Relaxed structures from a DFT study of interstitial Cu at the Ga core of the 30° Shockley partial in GaP (F-43m)

They can include metastable forms and reference structures, such as a clean host or a free molecule. Learned potentials proposed many of the starting structures, and made any amorphous part.

The defect in the perfect supercell (CuGa288P288, net moment 1 μB), relaxed in r2SCAN:
577
Lattice="20.0321 -18.8864 0 20.0321 18.8864 0 0 0 15.4207" pbc="T T T"
P 20.035 -16.527 0.003
Ga 22.261 -15.74 0.003
P 15.582 -13.379 0.003
P 22.26 -13.38 0.003
Ga 17.808 -12.592 0.003
Ga 24.485 -12.594 0.004
P 11.13 -10.23 0.003
P 17.807 -10.232 0.003
P 24.485 -10.232 0.003
Ga 13.356 -9.444 0.003
Ga 20.032 -9.445 0.003
Ga 26.71 -9.447 0.003
P 13.356 -7.084 0.004
P 20.031 -7.084 0.003
P 26.71 -7.085 0.003
Ga 8.905 -6.296 0.004
Ga 15.581 -6.297 0.004
Ga 22.255 -6.297 0.002
P 8.906 -3.936 0.004
P 15.58 -3.937 0.004
P 22.25 -3.936 0.001
P 35.62 -3.936 0.001
Ga 11.131 -3.15 0.004
Ga 4.458 -3.149 0.002
Ga 17.804 -3.15 0.004
P 4.455 -0.788 0.003
P 11.131 -0.79 0.003
P 17.807 -0.789 0.004
P 24.483 -0.786 0.002
P 31.163 -0.786 0.003
P 37.842 -0.788 0.003
Ga 0.004 -0.001 0.003
Ga 6.681 -0.002 0.003
Ga 13.357 -0.005 0.003
Ga 20.032 -0.001 0.003
Ga 33.39 0.001 0.002
P 6.68 2.358 0.004
P 13.358 2.355 0.003
P 20.033 2.36 0.003
P 26.708 2.369 0
P 33.389 2.361 0.003
Ga 8.906 3.144 0.003
Ga 15.583 3.143 0.003
Ga 22.258 3.148 0.003
Ga 35.615 3.147 0.003
Ga 28.935 3.151 0.001
P 8.906 5.505 0.003
P 15.584 5.504 0.002
P 22.259 5.508 0.004
P 28.936 5.511 0.003
Ga 11.133 6.288 0.002
Ga 17.809 6.293 0.003
Ga 24.484 6.298 0.004
Ga 31.162 6.296 0.003
P 11.133 8.649 0.001
P 17.81 8.654 0.003
P 24.485 8.658 0.004
Ga 13.358 9.438 0.003
Ga 20.036 9.442 0.003
Ga 26.711 9.444 0.004
P 13.359 11.801 0.002
P 20.037 11.802 0.002
P 26.712 11.804 0.004
Ga 15.586 12.59 0.003
Ga 22.263 12.591 0.003
P 22.265 14.951 0.002
Ga 17.814 15.738 0.002
Ga 18.922 -15.74 1.931
P 18.921 -13.379 1.931
P 25.599 -13.381 1.931
Ga 14.47 -12.591 1.931
Ga 21.146 -12.593 1.931
P 14.469 -10.231 1.931
P 21.145 -10.232 1.931
P 27.824 -10.234 1.93
Ga 10.018 -9.444 1.931
Ga 16.695 -9.444 1.931
Ga 23.37 -9.446 1.931
P 10.018 -7.083 1.931
P 16.694 -7.084 1.931
P 23.367 -7.084 1.929
P 30.056 -7.093 1.918
Ga 12.243 -6.297 1.931
Ga 18.919 -6.297 1.931
Ga 25.59 -6.297 1.925
Ga 32.279 -6.3 1.928
P 5.568 -3.936 1.931
P 12.243 -3.936 1.931
P 18.917 -3.936 1.931
P 25.582 -3.936 1.925
P 32.287 -3.939 1.917
Ga 14.468 -3.15 1.932
Ga 7.793 -3.149 1.931
Ga 21.141 -3.148 1.93
Ga 27.792 -3.126 1.886
Ga 34.512 -3.147 1.927
P 1.117 -0.788 1.93
P 7.793 -0.789 1.931
P 14.47 -0.79 1.931
P 21.145 -0.788 1.931
P 27.819 -0.771 1.924
P 34.504 -0.787 1.93
Ga 3.342 -0.002 1.931
Ga 10.018 -0.003 1.931
Ga 16.695 -0.002 1.931
Ga 23.369 0.001 1.929
Ga 30.047 0.007 1.924
Ga 36.731 0 1.931
P 3.341 2.359 1.931
P 10.019 2.357 1.931
P 16.695 2.358 1.931
P 23.371 2.361 1.931
P 30.049 2.365 1.929
P 36.728 2.36 1.931
Ga 5.567 3.145 1.931
Ga 12.246 3.14 1.929
Ga 18.92 3.146 1.931
Ga 32.276 3.149 1.93
Ga 25.595 3.152 1.929
P 12.247 5.5 1.928
P 18.921 5.507 1.931
P 25.597 5.511 1.93
P 32.276 5.509 1.93
Ga 7.792 6.29 1.931
Ga 14.472 6.289 1.93
Ga 21.147 6.295 1.931
Ga 27.823 6.296 1.931
P 14.473 8.65 1.928
P 21.148 8.655 1.931
P 27.824 8.656 1.931
Ga 10.019 9.431 1.928
Ga 16.698 9.44 1.93
Ga 23.373 9.444 1.931
P 16.701 11.802 1.928
P 23.373 11.804 1.931
Ga 18.927 12.589 1.929
Ga 25.599 12.591 1.931
P 18.93 14.95 1.927
Ga 21.154 15.738 1.928
Ga 28.917 -6.325 3.824
P 28.922 -3.925 3.835
P 35.631 -3.937 3.848
Ga 31.185 -3.119 3.823
P 11.137 8.64 3.85
P 13.369 11.794 3.846
P 20.035 -16.527 3.858
Ga 22.26 -15.741 3.858
P 15.583 -13.377 3.858
P 22.259 -13.38 3.858
Ga 17.809 -12.591 3.859
Ga 24.484 -12.596 3.858
P 11.131 -10.231 3.859
P 17.808 -10.231 3.859
P 24.482 -10.235 3.859
Ga 26.707 -9.454 3.857
Ga 13.356 -9.444 3.858
Ga 20.033 -9.444 3.858
P 13.356 -7.084 3.859
P 20.032 -7.084 3.859
P 26.695 -7.092 3.856
Ga 8.905 -6.296 3.859
Ga 15.582 -6.297 3.859
Ga 22.257 -6.296 3.858
P 8.905 -3.936 3.859
P 15.581 -3.937 3.859
P 22.254 -3.936 3.857
Ga 4.455 -3.149 3.858
Ga 11.131 -3.15 3.859
Ga 17.806 -3.149 3.859
Ga 24.475 -3.146 3.854
P 4.454 -0.789 3.858
P 11.131 -0.789 3.859
P 17.807 -0.789 3.859
P 24.483 -0.786 3.858
P 31.165 -0.769 3.856
P 37.843 -0.787 3.858
Ga 0.005 0 3.858
Ga 6.679 -0.003 3.859
Ga 13.357 -0.004 3.859
Ga 20.032 -0.001 3.858
Ga 26.704 0.008 3.854
Ga 33.396 0.006 3.857
P 6.679 2.357 3.859
P 13.357 2.356 3.858
P 20.033 2.36 3.858
P 26.709 2.366 3.857
P 33.391 2.364 3.858
Ga 8.905 3.143 3.858
Ga 15.583 3.144 3.859
Ga 22.258 3.147 3.858
Ga 28.936 3.15 3.857
Ga 35.618 3.15 3.858
P 8.905 5.503 3.858
P 15.584 5.505 3.859
P 22.26 5.508 3.858
P 28.937 5.509 3.858
Ga 11.133 6.282 3.855
Ga 17.809 6.293 3.859
Ga 24.485 6.297 3.858
Ga 31.163 6.296 3.858
P 17.81 8.654 3.858
P 24.485 8.657 3.858
Ga 13.361 9.431 3.856
Ga 20.035 9.442 3.858
Ga 26.711 9.443 3.858
P 20.036 11.803 3.858
P 26.712 11.804 3.858
Ga 15.594 12.589 3.855
Ga 22.261 12.591 3.858
P 22.262 14.951 3.858
Ga 17.821 15.739 3.854
Ga 18.925 -15.736 5.786
P 18.923 -13.376 5.786
P 25.594 -13.386 5.787
Ga 14.47 -12.591 5.786
Ga 21.148 -12.591 5.786
P 14.469 -10.231 5.786
P 21.147 -10.231 5.786
P 27.814 -10.246 5.786
Ga 10.018 -9.444 5.786
Ga 16.695 -9.444 5.786
Ga 23.372 -9.446 5.787
P 10.018 -7.083 5.786
P 16.694 -7.084 5.786
P 23.369 -7.084 5.786
P 30.05 -7.113 5.787
Ga 12.243 -6.297 5.786
Ga 18.919 -6.297 5.786
Ga 25.593 -6.298 5.787
Ga 32.318 -6.327 5.786
Cu 30.06 -4.717 5.779
P 5.567 -3.936 5.786
P 12.243 -3.936 5.786
P 18.919 -3.936 5.786
P 25.578 -3.938 5.787
P 32.308 -3.926 5.786
Ga 14.469 -3.15 5.787
Ga 7.793 -3.149 5.786
Ga 21.143 -3.148 5.786
Ga 27.781 -3.117 5.786
Ga 34.564 -3.128 5.784
P 1.115 -0.789 5.786
P 7.792 -0.789 5.786
P 14.47 -0.79 5.786
P 21.145 -0.788 5.786
P 27.819 -0.767 5.786
P 34.511 -0.773 5.786
Ga 3.341 -0.003 5.786
Ga 10.018 -0.003 5.786
Ga 16.695 -0.002 5.786
Ga 23.37 0.001 5.786
Ga 30.049 0.005 5.787
Ga 36.737 0.006 5.786
P 3.339 2.356 5.786
P 10.018 2.358 5.786
P 16.695 2.358 5.786
P 23.371 2.361 5.786
P 30.05 2.364 5.786
P 36.732 2.366 5.786
Ga 5.564 3.141 5.787
Ga 12.245 3.142 5.786
Ga 18.921 3.146 5.786
Ga 32.277 3.149 5.786
Ga 25.596 3.15 5.786
P 12.245 5.502 5.786
P 18.921 5.507 5.786
P 25.597 5.51 5.786
P 32.276 5.509 5.786
Ga 7.788 6.283 5.786
Ga 14.47 6.289 5.786
Ga 21.147 6.295 5.786
Ga 27.823 6.296 5.786
P 14.472 8.652 5.786
P 21.148 8.655 5.786
P 27.824 8.656 5.786
Ga 10.019 9.379 5.787
Ga 16.698 9.44 5.786
Ga 23.373 9.443 5.786
P 16.698 11.801 5.786
P 23.373 11.804 5.786
Ga 18.925 12.59 5.786
Ga 25.599 12.59 5.786
P 18.925 14.95 5.786
Ga 21.15 15.737 5.786
P 20.035 -16.527 7.714
Ga 22.26 -15.741 7.714
P 15.583 -13.377 7.714
P 22.258 -13.381 7.714
Ga 17.809 -12.591 7.714
Ga 24.484 -12.597 7.715
P 11.131 -10.23 7.714
P 17.808 -10.231 7.714
P 24.482 -10.236 7.714
Ga 26.707 -9.454 7.715
Ga 13.356 -9.444 7.714
Ga 20.033 -9.444 7.714
P 13.356 -7.084 7.714
P 20.032 -7.084 7.714
P 26.694 -7.092 7.717
Ga 8.905 -6.296 7.714
Ga 15.582 -6.297 7.714
Ga 22.257 -6.296 7.715
Ga 28.916 -6.326 7.747
P 8.905 -3.936 7.714
P 15.581 -3.937 7.714
P 22.253 -3.936 7.716
P 28.924 -3.927 7.734
P 35.63 -3.938 7.722
Ga 4.455 -3.149 7.714
Ga 11.131 -3.15 7.714
Ga 17.806 -3.149 7.714
Ga 24.475 -3.146 7.719
Ga 31.185 -3.118 7.748
P 4.454 -0.789 7.714
P 11.131 -0.789 7.714
P 17.808 -0.789 7.714
P 24.483 -0.786 7.714
P 31.165 -0.769 7.717
P 37.843 -0.787 7.714
Ga 0.004 0 7.715
Ga 6.68 -0.003 7.714
Ga 13.357 -0.004 7.714
Ga 20.032 -0.001 7.714
Ga 26.704 0.008 7.718
Ga 33.397 0.007 7.715
P 6.679 2.357 7.714
P 13.357 2.357 7.714
P 20.033 2.36 7.714
P 26.709 2.366 7.715
P 33.392 2.364 7.714
Ga 8.905 3.142 7.715
Ga 15.582 3.144 7.714
Ga 22.259 3.147 7.714
Ga 28.936 3.15 7.715
Ga 35.618 3.15 7.714
P 8.905 5.503 7.714
P 15.583 5.505 7.714
P 22.26 5.508 7.714
P 28.937 5.509 7.714
Ga 11.134 6.281 7.718
Ga 17.809 6.293 7.714
Ga 24.485 6.297 7.714
Ga 31.163 6.296 7.714
P 11.138 8.639 7.723
P 17.81 8.654 7.714
P 24.485 8.657 7.713
Ga 13.361 9.431 7.717
Ga 20.035 9.442 7.714
Ga 26.711 9.443 7.714
P 13.369 11.793 7.726
P 20.036 11.803 7.714
P 26.712 11.804 7.714
Ga 15.593 12.588 7.716
Ga 22.261 12.591 7.713
P 22.262 14.951 7.714
Ga 17.82 15.739 7.717
Ga 18.922 -15.74 9.642
P 18.921 -13.379 9.642
P 25.598 -13.381 9.642
Ga 14.47 -12.591 9.642
Ga 21.146 -12.593 9.642
P 14.469 -10.231 9.641
P 21.145 -10.232 9.642
P 27.824 -10.234 9.642
Ga 10.018 -9.444 9.641
Ga 16.695 -9.444 9.642
Ga 23.37 -9.446 9.642
P 10.018 -7.083 9.641
P 16.694 -7.084 9.641
P 23.367 -7.085 9.643
Ga 12.243 -6.297 9.641
Ga 18.919 -6.297 9.642
Ga 25.589 -6.297 9.648
Ga 32.278 -6.3 9.645
P 5.568 -3.936 9.641
P 12.243 -3.937 9.641
P 18.917 -3.936 9.642
P 25.581 -3.937 9.648
Ga 14.468 -3.15 9.641
Ga 7.793 -3.15 9.642
Ga 21.141 -3.148 9.643
Ga 34.512 -3.147 9.644
P 1.117 -0.788 9.642
P 7.793 -0.789 9.642
P 14.469 -0.79 9.641
P 21.145 -0.788 9.642
P 27.819 -0.772 9.647
P 34.504 -0.787 9.642
Ga 3.342 -0.001 9.642
Ga 10.018 -0.003 9.642
Ga 16.694 -0.002 9.641
Ga 23.369 0.001 9.643
Ga 30.047 0.008 9.648
Ga 36.731 0 9.642
P 3.341 2.359 9.642
P 10.019 2.357 9.642
P 16.695 2.358 9.641
P 23.371 2.361 9.642
P 30.049 2.365 9.643
P 36.728 2.36 9.642
Ga 5.567 3.145 9.642
Ga 12.246 3.14 9.644
Ga 18.92 3.146 9.641
Ga 32.276 3.149 9.642
Ga 25.595 3.152 9.643
P 12.247 5.499 9.645
P 18.921 5.507 9.641
P 25.597 5.511 9.642
P 32.276 5.509 9.642
Ga 7.792 6.29 9.642
Ga 14.471 6.289 9.643
Ga 21.147 6.295 9.641
Ga 27.823 6.296 9.642
P 14.473 8.65 9.644
P 21.148 8.655 9.641
P 27.824 8.656 9.641
Ga 10.019 9.431 9.645
Ga 16.698 9.44 9.642
Ga 23.373 9.444 9.641
P 16.701 11.802 9.643
P 23.373 11.804 9.641
Ga 18.926 12.59 9.642
Ga 25.599 12.591 9.641
P 18.93 14.95 9.645
Ga 21.154 15.738 9.643
P 30.056 -7.093 9.655
P 32.286 -3.939 9.655
Ga 27.793 -3.127 9.683
P 20.035 -16.527 11.569
Ga 22.261 -15.74 11.569
P 15.582 -13.379 11.569
P 22.26 -13.379 11.569
Ga 17.808 -12.592 11.569
Ga 24.485 -12.594 11.569
P 11.13 -10.23 11.569
P 17.807 -10.232 11.569
P 24.485 -10.233 11.57
Ga 13.356 -9.444 11.569
Ga 20.032 -9.445 11.569
Ga 26.71 -9.447 11.57
P 13.356 -7.084 11.569
P 20.03 -7.084 11.57
P 26.709 -7.085 11.57
Ga 8.906 -6.296 11.569
Ga 15.581 -6.297 11.569
Ga 22.255 -6.296 11.571
Ga 28.934 -6.298 11.574
P 8.906 -3.936 11.569
P 15.579 -3.937 11.569
P 22.25 -3.936 11.572
P 28.938 -3.937 11.577
P 35.621 -3.936 11.57
Ga 11.131 -3.15 11.569
Ga 4.457 -3.149 11.569
Ga 17.804 -3.15 11.569
Ga 24.474 -3.148 11.574
Ga 31.162 -3.146 11.574
P 4.455 -0.788 11.569
P 11.131 -0.79 11.569
P 17.807 -0.789 11.569
P 24.483 -0.786 11.57
P 31.163 -0.786 11.57
P 37.842 -0.788 11.569
Ga 0.004 -0.001 11.569
Ga 6.68 -0.002 11.569
Ga 13.358 -0.005 11.57
Ga 20.032 -0.001 11.569
Ga 26.706 0.009 11.574
Ga 33.39 0.001 11.569
P 6.68 2.358 11.569
P 13.359 2.354 11.57
P 20.033 2.36 11.569
P 26.707 2.368 11.571
P 33.389 2.361 11.569
Ga 8.906 3.144 11.569
Ga 15.583 3.143 11.57
Ga 22.258 3.148 11.569
Ga 35.615 3.147 11.569
Ga 28.935 3.151 11.57
P 8.906 5.505 11.569
P 15.584 5.504 11.57
P 22.259 5.508 11.568
P 28.936 5.511 11.569
Ga 11.132 6.288 11.571
Ga 17.809 6.293 11.569
Ga 24.484 6.298 11.568
Ga 31.162 6.296 11.569
P 11.133 8.649 11.571
P 17.81 8.654 11.569
P 24.485 8.658 11.568
Ga 13.358 9.438 11.569
Ga 20.036 9.442 11.569
Ga 26.711 9.444 11.569
P 13.359 11.801 11.571
P 20.037 11.802 11.57
P 26.712 11.804 11.568
Ga 15.586 12.59 11.569
Ga 22.262 12.591 11.569
P 22.265 14.951 11.57
Ga 17.814 15.738 11.57
Ga 18.922 -15.74 13.496
P 18.921 -13.379 13.497
P 25.599 -13.38 13.497
Ga 14.469 -12.592 13.496
Ga 21.147 -12.593 13.497
P 14.468 -10.232 13.496
P 21.146 -10.232 13.497
P 27.824 -10.233 13.497
Ga 10.018 -9.443 13.496
Ga 16.694 -9.445 13.497
Ga 23.371 -9.445 13.497
P 10.018 -7.083 13.496
P 16.693 -7.085 13.497
P 23.37 -7.084 13.497
P 30.051 -7.086 13.496
Ga 12.243 -6.297 13.496
Ga 18.917 -6.297 13.497
Ga 25.595 -6.296 13.496
Ga 32.276 -6.297 13.497
P 5.57 -3.936 13.496
P 12.243 -3.937 13.496
P 18.913 -3.937 13.497
P 25.595 -3.935 13.497
P 32.278 -3.936 13.496
Ga 14.468 -3.151 13.497
Ga 7.795 -3.149 13.496
Ga 21.135 -3.148 13.497
Ga 27.819 -3.145 13.496
Ga 34.505 -3.148 13.496
P 1.116 -0.788 13.496
P 7.793 -0.789 13.497
P 14.47 -0.792 13.497
P 21.143 -0.788 13.496
P 27.822 -0.785 13.496
P 34.503 -0.787 13.496
Ga 3.342 -0.002 13.496
Ga 10.019 -0.003 13.496
Ga 16.695 -0.003 13.497
Ga 23.368 0.002 13.496
Ga 30.048 0.002 13.496
Ga 36.729 -0.001 13.496
P 3.342 2.359 13.496
P 10.019 2.358 13.496
P 16.696 2.357 13.497
P 23.37 2.362 13.496
P 30.049 2.362 13.496
P 36.728 2.36 13.496
Ga 5.567 3.145 13.497
Ga 12.245 3.142 13.497
Ga 18.921 3.146 13.497
Ga 32.276 3.148 13.496
Ga 25.593 3.157 13.496
P 12.246 5.502 13.497
P 18.922 5.506 13.496
P 25.596 5.515 13.496
P 32.275 5.508 13.496
Ga 7.792 6.292 13.497
Ga 14.471 6.291 13.496
Ga 21.147 6.295 13.496
Ga 27.823 6.298 13.496
P 14.472 8.653 13.496
P 21.148 8.655 13.496
P 27.824 8.658 13.496
Ga 10.018 9.438 13.496
Ga 16.697 9.441 13.496
Ga 23.373 9.444 13.496
P 16.698 11.802 13.496
P 23.375 11.804 13.496
Ga 18.924 12.59 13.496
Ga 25.601 12.59 13.496
P 18.926 14.95 13.496
Ga 21.152 15.738 13.496
Ga 28.934 -6.298 15.419
P 28.938 -3.937 15.415
Ga 24.474 -3.147 15.419
Ga 31.162 -3.146 15.418
Ga 26.705 0.01 15.418
